| crystal | system | method | remark | result |
|---|---|---|---|---|
| aqueous cleavage of the Si-Sb bond of Si(OH)3-SbH2 (a cluster model of antimony-doped silicon) by water | associative pathway in pure water, 3 extra explicit H2O | r2SCAN-D4/SMD//B3LYP-D4 | this method missed its lab check | ΔG of the reactant complex vs. separated reactants (25 °C) 5.7 kJ mol⁻¹; relative Gibbs energy of TS1 (Si-O formation, 25 °C, separated reactants taken as zero) 57.0 kJ mol⁻¹; relative Gibbs energy of intermediate 1 (adduct, 25 °C, separated reactants = 0) 54.7 kJ mol⁻¹; free-energy change from the separated reactants to the second transition state (Si–Sb bond scission accompanied by hydrogen transfer) at 25 °C 55.7 kJ mol⁻¹; Gibbs free energy of the second intermediate (bond cleaved, new group on the central atom) relative to the separated reactants at 25 °C 23.4 kJ mol⁻¹; relative Gibbs energy of the third transition state (hydrogen transfer, 25 °C, separated reactants = 0) 15.7 kJ mol⁻¹ |
| Si(CH3)F2–OSiH3 + H3O⁺(aq) (Si–O acid hydrolysis, low-k OSG cluster model) | plus 3 explicit H2O, etchant conc. 1 M, proceeding associatively | r2SCAN-D4/SMD//B3LYP-D4 | this method missed its lab check; probably too high, as the hydronium must stay beside the bond | ΔG of the reactant complex vs. separated reactants (25 °C) 36.1 kJ mol⁻¹; relative Gibbs energy of intermediate 1 (adduct, 25 °C, separated reactants = 0) 82.8 kJ mol⁻¹; ΔG‡(TS2, H transfer) measured from the separated reactants at 25 °C 89.4 kJ mol⁻¹; second-intermediate free energy referenced to the free reactants (adduct, 25 °C) 83.2 kJ mol⁻¹; relative free energy of the product complex (PC) at 25 °C, with the sum of the isolated reactants set to zero 51.1 kJ mol⁻¹ |
| the aqueous cleavage of the Si-N bond of Si(NH2)3-NH2 (a cluster model of silicon nitride) by H3PO4 | 2 further explicit waters, etchant at 1 mol/L, associative path | ωB97M-V/C-PCM//B3LYP-D4 | this method missed its lab check | ΔG of the reactant complex vs. separated reactants (25 °C) -16.3 kJ mol⁻¹; ΔG at 25 °C from the separated reactants to the first transition state (Si–O bond formation with hydrogen transfer) 13.1 kJ mol⁻¹; Gibbs free energy change for forming the intermediate adduct from the separated reactants at 25 °C -73.4 kJ mol⁻¹; G_rel(TS2) at 25 °C (Si–N bond rupture, isolated reactants = 0) -30.5 kJ mol⁻¹; relative free energy of the product complex (PC) at 25 °C, with the sum of the isolated reactants set to zero -107.9 kJ mol⁻¹ |
| reaction in water of the OH⁻ anion with the silicon nitride model compound SiF3-NHSiH3 to break the Si–N bond | plus 6 explicit H2O, etchant conc. 1 M, proceeding associatively | ωB97M-V/C-PCM//B3LYP-D4 | this method missed its lab check | ΔG of the reactant complex vs. separated reactants (25 °C) 16.0 kJ mol⁻¹; ΔG at 25 °C from the separated reactants to the first transition state (Si–O bond formation with hydrogen transfer) 35.4 kJ mol⁻¹; relative Gibbs energy of intermediate 1 (adduct, 25 °C, separated reactants = 0) -75.2 kJ mol⁻¹; relative free energy of TS2 at 25 °C (Si-O bond formation, separated reactants taken as zero) -22.2 kJ mol⁻¹; second-intermediate free energy referenced to the free reactants (adduct, 25 °C) -28.2 kJ mol⁻¹; ΔG‡ of TS3 (step with 2 H transfers) with respect to the separated reactants at 25 °C -12.7 kJ mol⁻¹ |
| the aqueous cleavage of the Zr-O bond of Zr(OH)3-OZr(OH)3 (a cluster model of ZrO2) by HF | 4 further explicit waters, etchant at 1 mol/L, a path on which the metal first binds the new group | PBE0-D3(BJ)/SMD//B3LYP-D4 | this method missed its lab check; includes the metal's uptake of water; the metal may hold too few waters; forms with a further bridge, which can be much lower, were left out | ΔG of the reactant complex vs. separated reactants (25 °C) -61.2 kJ mol⁻¹; relative Gibbs energy of TS1 (Zr-F formation, 25 °C, separated reactants taken as zero) -39.7 kJ mol⁻¹; Gibbs free energy at 25 °C of intermediate Int1 (after the metal binds a new ligand other than water, before bond cleavage) referenced to the infinitely separated reactants -96.3 kJ mol⁻¹; Gibbs energy ΔG at 25 °C of transition state 2 (2 hydrogen transfers) referenced to infinitely separated reactants -72.2 kJ mol⁻¹; G_rel of intermediate 2 after coordination of a new non-water ligand to the metal and before bond cleavage (25 °C, reference: separated reactants) -105.6 kJ mol⁻¹; ΔG‡ of TS3 (step with 2 H transfers) with respect to the separated reactants at 25 °C -58.8 kJ mol⁻¹ |
| aqueous cleavage of the Sb-O bond of Sb(OH)2-OSb(OH)2 (a cluster model of the native oxide of a III-V compound of Sb) by acid hydrolysis with H3O⁺ | plus 3 explicit H2O, etchant conc. 1 M, proceeding associatively | ωB97M-V/C-PCM//B3LYP-D4 | this method missed its lab check; probably too high, as the hydronium must stay beside the bond | ΔG of the reactant complex vs. separated reactants (25 °C) 42.0 kJ mol⁻¹ |
| H3O⁺-assisted cleavage of the Sc–O bond by HF in water for the Sc(OH)2(H2O)-OSc(OH)2(H2O) cluster model of Sc2O3 | pathway with the new ligand coordinating to the metal first, 3 additional explicit waters, preformed etchant complex at 1 mol/L | ωB97M-V/SMD//B3LYP-D4 | this method missed its lab check; includes the metal's uptake of water; the metal may hold too few waters; forms with a further bridge, which can be much lower, were left out | ΔG of the reactant complex vs. separated reactants (25 °C) -173.9 kJ mol⁻¹; relative Gibbs energy of TS1 (Sc-F formation, 25 °C, separated reactants taken as zero) -147.5 kJ mol⁻¹; Gibbs energy with respect to the infinitely separated reactants of the intermediate with the bond intact and a new group other than water coordinated to the metal at 25 °C -204.8 kJ mol⁻¹; G_rel(TS2) at 25 °C (Sc–O bond rupture, isolated reactants = 0) -157.5 kJ mol⁻¹; relative free energy of the product complex (PC) at 25 °C, with the sum of the isolated reactants set to zero -191.6 kJ mol⁻¹ |
| acetic acid-induced Si–O scission in SiF3-OSi(OH)3 (a cluster mimicking SiO2) in aqueous medium | plus 3 explicit H2O, etchant conc. 1 M, proceeding associatively | ωB97M-V/C-PCM//B3LYP-D4 | this method missed its lab check | ΔG of the reactant complex vs. separated reactants (25 °C) 14.4 kJ mol⁻¹; relative Gibbs energy of TS1 (Si-O formation, 25 °C, separated reactants taken as zero) 25.7 kJ mol⁻¹; relative Gibbs energy of intermediate 1 (adduct, 25 °C, separated reactants = 0) 24.4 kJ mol⁻¹; relative free energy of TS2 at 25 °C (Si-O bond formation, separated reactants taken as zero) 52.9 kJ mol⁻¹; second-intermediate free energy referenced to the free reactants (adduct, 25 °C) 29.0 kJ mol⁻¹; Gibbs energy ΔG at 25 °C of transition state 3 (silicon–oxygen bond cleavage accompanied by hydrogen transfer) referenced to infinitely separated reactants 61.9 kJ mol⁻¹ |
| H2C2O4-mediated scission of the Mo–O bond of the MoO3 cluster model MoO2(OH)-OMoO2OH in water | 3 additional explicit water molecules, 1 M etchant, pathway in which the metal first binds the incoming group | ωB97M-V/C-PCM//B3LYP-D4 | this method missed its lab check; includes the metal's uptake of water; the metal may hold too few waters; forms with a further bridge, which can be much lower, were left out | ΔG of the reactant complex vs. separated reactants (25 °C) 3.0 kJ mol⁻¹; relative Gibbs energy of TS1 (Mo-O formation, 25 °C, separated reactants taken as zero) 13.0 kJ mol⁻¹; Gibbs free energy at 25 °C of intermediate Int1 (after the metal binds a new ligand other than water, before bond cleavage) referenced to the infinitely separated reactants -36.9 kJ mol⁻¹; G_rel of intermediate 2 after coordination of a new non-water ligand to the metal and before bond cleavage (25 °C, reference: separated reactants) -45.3 kJ mol⁻¹; Gibbs free energy of TS3 (Mo-O bond cleavage) relative to the separated reactants at 25 °C -13.1 kJ mol⁻¹; relative free energy of the product complex (PC) at 25 °C, with the sum of the isolated reactants set to zero -26.2 kJ mol⁻¹ |
| oxidation of SiH(OH)2-SiH3 (a cluster analogue of silicon) at its Si-Si linkage by H2O2 plus HCl in aqueous media | nonconcerted oxidation, 3 additional explicit H₂O, 1 M preformed etchant complex | LC-ωPBE-D3(BJ)/SMD//B3LYP-D4 | this method missed its lab check | ΔG of the reactant complex vs. separated reactants (25 °C) 8.3 kJ mol⁻¹; Gibbs free energy of the first transition state (Si-O bond formation and 2 H transfers) relative to the separated reactants at 25 °C 53.6 kJ mol⁻¹; Gibbs free energy change for forming the intermediate adduct from the separated reactants at 25 °C 42.1 kJ mol⁻¹; Gibbs energy at 25 °C of the second activated complex (formation of Si–O, scission of Si–Si and O–O, transfer of hydrogen) taking the separated reactants as zero 111.7 kJ mol⁻¹; relative free energy of the product complex (PC) at 25 °C, with the sum of the isolated reactants set to zero -535.0 kJ mol⁻¹ |
| aqueous-phase oxidation of SiH2-Si at its Si-Si bond (edge site, H-passivated Si10 cluster, (100) model) by H2O2 with HCl | one-step oxidation mechanism, with 3 additional explicit waters, etchant as a preformed complex at 1 M | LC-ωPBE-D3(BJ)/SMD//B3LYP-D4 | this method missed its lab check | ΔG of the reactant complex vs. separated reactants (25 °C) 24.0 kJ mol⁻¹; TS free energy vs. isolated reactants (2 new Si-O bonds, Si-Si and O-O cleaved, 2 H transfers) at 25 °C 148.9 kJ mol⁻¹; relative free energy of the product complex (PC) at 25 °C, with the sum of the isolated reactants set to zero -441.1 kJ mol⁻¹ |
| aqueous cleavage of the Ge-N bond of Ge(OH)3-NHGeH3 (a cluster model of germanium oxynitride) by water | associative pathway in pure water, 3 extra explicit H2O | ωB97M-V/C-PCM//B3LYP-D4 | this method missed its lab check | ΔG of the reactant complex vs. separated reactants (25 °C) 16.5 kJ mol⁻¹; Gibbs free energy of the first transition state (Ge-O bond formation and 2 H transfers) relative to the separated reactants at 25 °C 57.0 kJ mol⁻¹; Gibbs free energy change for forming the intermediate adduct from the separated reactants at 25 °C 6.5 kJ mol⁻¹; G_rel(TS2) at 25 °C (Ge–N bond rupture, isolated reactants = 0) 17.1 kJ mol⁻¹; relative free energy of the product complex (PC) at 25 °C, with the sum of the isolated reactants set to zero 18.9 kJ mol⁻¹ |
| the aqueous cleavage of the Ge-O bond of GeH(GeH3)2-OH (a cluster model of germanium) by water | 3 further explicit waters, in pure water, associative path | r2SCAN-D4/SMD//B3LYP-D4 | this method missed its lab check | ΔG of the reactant complex vs. separated reactants (25 °C) 9.3 kJ mol⁻¹; Gibbs free energy change for forming the intermediate adduct from the separated reactants at 25 °C 91.5 kJ mol⁻¹; relative free energy of the product complex (PC) at 25 °C, with the sum of the isolated reactants set to zero 7.8 kJ mol⁻¹ |
| Si-H bond oxidation by H2O2 together with HCl in water, with the Si(OSiH3)(SiH3)2-H cluster representing silicon's native oxide | nonconcerted oxidation, 3 additional explicit H₂O, 1 M preformed etchant complex | r2SCAN-D4/SMD//B3LYP-D4 | this method missed its lab check | ΔG of the reactant complex vs. separated reactants (25 °C) 32.5 kJ mol⁻¹; Gibbs free energy change for forming the intermediate adduct from the separated reactants at 25 °C 96.0 kJ mol⁻¹; Gibbs free energy of TS2 (H–O formation, Si–H and O–O cleavage, H transfer) relative to the separated reactants at 25 °C 78.0 kJ mol⁻¹; relative free energy of the product complex (PC) at 25 °C, with the sum of the isolated reactants set to zero -423.7 kJ mol⁻¹ |
| aqueous reaction ZrF3-OSi(OH)3 + HCl (Zr–O cleavage, Zr silicate cluster model) | pathway with the new ligand coordinating to the metal first, 3 additional explicit waters, preformed etchant complex at 1 mol/L | ωB97M-V/SMD//B3LYP-D4 | this method missed its lab check; includes the metal's uptake of water; the metal may hold too few waters; forms with a further bridge, which can be much lower, were left out | ΔG of the reactant complex vs. separated reactants (25 °C) -70.6 kJ mol⁻¹; relative Gibbs energy of TS1 (Zr-Cl formation, 25 °C, separated reactants taken as zero) -31.5 kJ mol⁻¹; Gibbs free energy at 25 °C of intermediate Int1 (after the metal binds a new ligand other than water, before bond cleavage) referenced to the infinitely separated reactants -59.0 kJ mol⁻¹; G_rel of intermediate 2 after coordination of a new non-water ligand to the metal and before bond cleavage (25 °C, reference: separated reactants) -68.4 kJ mol⁻¹; Gibbs free energy of TS3 (Zr-O bond cleavage) relative to the separated reactants at 25 °C -54.1 kJ mol⁻¹; relative free energy of the product complex (PC) at 25 °C, with the sum of the isolated reactants set to zero -70.5 kJ mol⁻¹ |
| Si–O bond cleavage in SiH(GeH3)2-OH (a cluster model of SiGe) by H3PO4 in aqueous solution | microsolvated by 3 additional H2O, c(etchant) = 1 mol/L, direct path without an adduct | ωB97M-V/C-PCM//B3LYP-D4 | this method missed its lab check | ΔG of the reactant complex vs. separated reactants (25 °C) 19.9 kJ mol⁻¹; G_rel(TS) referenced to separated reactants, Si-O bond making, Si-O bond breaking plus H transfer, 25 °C 57.5 kJ mol⁻¹; relative free energy of the product complex (PC) at 25 °C, with the sum of the isolated reactants set to zero 12.0 kJ mol⁻¹ |
| Si-O bond-breaking step in the wet etch of Si(CH3)(OH)2-OSi(OH)3 (cluster model of an organosilicate low-k dielectric) by aqueous HF2⁻ with NH4⁺ | explicit solvation by 3 extra waters, 1 molar etchant in preassociated form, associative channel | ωB97M-V/SMD//B3LYP-D4 | this method missed its lab check | ΔG of the reactant complex vs. separated reactants (25 °C) 2.3 kJ mol⁻¹; Gibbs free energy of the first transition state (Si-F bond formation and 2 H transfers) relative to the separated reactants at 25 °C 55.7 kJ mol⁻¹; relative Gibbs energy of intermediate 1 (adduct, 25 °C, separated reactants = 0) 26.3 kJ mol⁻¹; ΔG‡(TS2, H transfer) measured from the separated reactants at 25 °C 48.2 kJ mol⁻¹; second-intermediate free energy referenced to the free reactants (adduct, 25 °C) 41.7 kJ mol⁻¹; relative Gibbs energy of the third transition state (hydrogen transfer, 25 °C, separated reactants = 0) 50.9 kJ mol⁻¹ |
| GeH2(OH)-GeH3 germanium cluster model with its Ge-Ge bond oxidized by peroxyacetic acid and HF in aqueous solution | nonconcerted oxidation, 3 additional explicit H₂O, 1 M preformed etchant complex | ωB97M-V/SMD//B3LYP-D4 | this method missed its lab check | ΔG of the reactant complex vs. separated reactants (25 °C) 19.6 kJ mol⁻¹; Gibbs free energy of the first transition state (Ge-O bond formation and 2 H transfers) relative to the separated reactants at 25 °C 45.4 kJ mol⁻¹; Gibbs free energy change for forming the intermediate adduct from the separated reactants at 25 °C 22.0 kJ mol⁻¹; relative free energy of the product complex (PC) at 25 °C, with the sum of the isolated reactants set to zero -368.6 kJ mol⁻¹ |
| Zr–O bond cleavage in Zr(OH)3-OZr(OH)3 (a cluster model of ZrO2) by H3PO4 in aqueous solution | 4 additional explicit water molecules, 1 M etchant, pathway in which the metal first binds the incoming group | ωB97M-V/SMD//B3LYP-D4 | this method missed its lab check; includes the metal's uptake of water; the metal may hold too few waters; forms with a further bridge, which can be much lower, were left out | ΔG of the reactant complex vs. separated reactants (25 °C) -123.5 kJ mol⁻¹; relative Gibbs energy of TS1 (Zr-O formation, 25 °C, separated reactants taken as zero) -92.3 kJ mol⁻¹; Gibbs free energy at 25 °C of intermediate Int1 (after the metal binds a new ligand other than water, before bond cleavage) referenced to the infinitely separated reactants -134.9 kJ mol⁻¹; G_rel of intermediate 2 after coordination of a new non-water ligand to the metal and before bond cleavage (25 °C, reference: separated reactants) -102.6 kJ mol⁻¹; Gibbs free energy of TS3 (Zr-O bond cleavage) relative to the separated reactants at 25 °C -80.6 kJ mol⁻¹; relative free energy of the product complex (PC) at 25 °C, with the sum of the isolated reactants set to zero -114.6 kJ mol⁻¹ |
| attack of aqueous HF that severs the Zn–O bond of Zn(OH)(H2O)2–OZn(OH)(H2O)2 (a molecular model of indium, gallium, zinc or tin oxides such as IGZO or ITO) | 3 additional explicit water molecules, 1 M etchant, pathway in which the metal first binds the incoming group | ωB97M-V/C-PCM//B3LYP-D4 | this method missed its lab check; includes the metal's uptake of water; the metal may hold too few waters; forms with a further bridge, which can be much lower, were left out | ΔG of the reactant complex vs. separated reactants (25 °C) -38.7 kJ mol⁻¹ |
| Si-C scission of SiF3-C2H5 by OH⁻ in water, modelling a low-k film before or after plasma exposure | plus 3 explicit H2O, etchant conc. 1 M, proceeding associatively | DLPNO-CCSD(T)/CBS//B3LYP-D4 plus ωB97M-V/SMD solvation | this method missed its lab check | ΔG of the reactant complex vs. separated reactants (25 °C) 36.2 kJ mol⁻¹; ΔG at 25 °C from the separated reactants to the first transition state (Si–O bond formation with hydrogen transfer) 38.0 kJ mol⁻¹; Gibbs free energy change for forming the intermediate adduct from the separated reactants at 25 °C -42.4 kJ mol⁻¹; Gibbs energy of the second transition state relative to the separated reactants, Si–O forms, Si–C breaks and H transfer, 25 °C 107.3 kJ mol⁻¹; relative free energy of the product complex (PC) at 25 °C, with the sum of the isolated reactants set to zero -152.8 kJ mol⁻¹ |
| oxidation of SiF3-SiH3 (a cluster analogue of silicon) at its Si-Si linkage by H2O2 plus HF in aqueous media | nonconcerted oxidation, 3 additional explicit H₂O, 1 M preformed etchant complex | PBE0-D3(BJ)/SMD//B3LYP-D4 | this method missed its lab check | ΔG of the reactant complex vs. separated reactants (25 °C) 31.9 kJ mol⁻¹; Gibbs free energy of the first transition state (Si-O bond formation and 2 H transfers) relative to the separated reactants at 25 °C 33.4 kJ mol⁻¹; Gibbs free energy change for forming the intermediate adduct from the separated reactants at 25 °C 29.1 kJ mol⁻¹; Gibbs energy of the second transition state relative to the separated reactants (2 Si-O bonds form, Si-Si breaks, O-O breaks and H transfer, 25 °C) 50.1 kJ/mol; relative free energy of the product complex (PC) at 25 °C, with the sum of the isolated reactants set to zero -526.1 kJ mol⁻¹ |
| Si(CH3)(OH)2–OSiH3 + H3O⁺(aq) (Si–O acid hydrolysis, low-k OSG cluster model) | plus 6 explicit H2O, etchant conc. 1 M, proceeding associatively | r2SCAN-D4/SMD//B3LYP-D4 | this method missed its lab check; probably too high, as the hydronium must stay beside the bond | ΔG of the reactant complex vs. separated reactants (25 °C) 8.6 kJ mol⁻¹; ΔG at 25 °C from the separated reactants to the first transition state (Si–O bond formation with hydrogen transfer) 70.3 kJ mol⁻¹; Gibbs free energy change for forming the intermediate adduct from the separated reactants at 25 °C 73.3 kJ mol⁻¹; G_rel(TS2) at 25 °C (Si–O bond rupture, isolated reactants = 0) 76.3 kJ mol⁻¹; relative free energy of the product complex (PC) at 25 °C, with the sum of the isolated reactants set to zero 30.7 kJ mol⁻¹ |
| Si–Ge bond-breaking reaction in the etching of SiGe by aqueous OH⁻ with N(CH3)4⁺, modeled by the SiH2(OH)-GeH3 cluster | explicit solvation by 3 extra waters, 1 molar etchant in preassociated form, associative channel | LC-ωPBE-D3(BJ)/SMD//B3LYP-D4 | this method missed its lab check | ΔG of the reactant complex vs. separated reactants (25 °C) -21.2 kJ mol⁻¹; ΔG at 25 °C from the separated reactants to the first transition state (Si–O bond formation with hydrogen transfer) 27.9 kJ mol⁻¹; relative Gibbs energy of intermediate 1 (adduct, 25 °C, separated reactants = 0) 9.9 kJ mol⁻¹; G_rel(TS2) at 25 °C (Si–Ge bond rupture, isolated reactants = 0) 13.0 kJ mol⁻¹; Gibbs free energy of the second intermediate (bond cleaved, new group on the central atom) relative to the separated reactants at 25 °C -20.8 kJ mol⁻¹; relative Gibbs energy of the third transition state (hydrogen transfer, 25 °C, separated reactants = 0) -10.2 kJ mol⁻¹ |